First-principles data

Within DFT (r2SCAN), Ti3CO2 (Fddd) is found to have a volumetric mass density of 5.23 g/cc, a formation energy ΔE_cp relative to the most competing phases of 51 meV per atom, a cohesive energy of 6.75 eV/atom and a Fermi-level density of states of 0.40 per eV per atom.
Within DFT (r2SCAN), a NiSn(31-2) slab (C2/m) (spin-unpolarized) is found to have an electron work function of 4.61 eV.
TiVB2C (R-3m) was studied in DFT-LDA, where its shear elastic modulus equals 244 GPa and its Young's modulus of elasticity equals 578 GPa.
a V3C(010) slab (Cmcm) was studied in DFT (r2SCAN), where its electron work function equals 4.28 eV.
Within DFT (r2SCAN), Ca2Ge4O9 (P-1) is found to have a formation energy of -2.19 eV/atom.
Within the study of doping limits (r2SCAN, against HSE06's band edges), Cu2HfO3 (Cm) is found to have a p-type doping limit above the VBM of 0.46 eV and an n-type doping limit below the conduction band minimum of 2.28 eV.
TlScW2O8 (C2/c) was studied in hybrid DFT (HSE06), where its computed smallest direct gap equals 3.54 eV and its computed E_gap with SO coupling equals 3.41 eV.
Hf2Ru5Ga2 (Cmcm) was studied in DFT (r2SCAN), where its computed VBM–CBM gap equals 0.00 eV.
Within r2SCAN+rVV10, CsY3Te4 (R3m) is found to have a formation energy of -1.61 eV/atom.
RbCu2VS4 (Ama2) (elements: metals) was studied in DFT (r2SCAN), where its energy cost of the most favourable interchange of two atoms of different species equals 2.48 eV.
ScHf2Ge4VSe12 (Pm) was studied in r2SCAN+rVV10 (remark: the magnetic order is undecided), where its magnetization M equals 0.00 μ_B/atom.
Within r2SCAN0, PtAl7F24 (C2/m) (remark: the magnetic order is undecided) is found to have a maximum magnetic moment on an individual atom of 0.58 Bohr magnetons, a spontaneous magnetization of 0.03 T and an energy change from FM to the most stable non-FM ordering of 0.0 meV per magnetic atom.